Simulation summary

- SrLa2 (space group P-3m1), (10-11)-oriented surface, 9.3 Å thin film: vdW-DF-C09 surface formation energy 0.97 J m⁻²
- BeZnSn2As4 (space group I-42m), (100) surface, 8.7 Å film: PBEsol surface formation energy 0.92 J m⁻²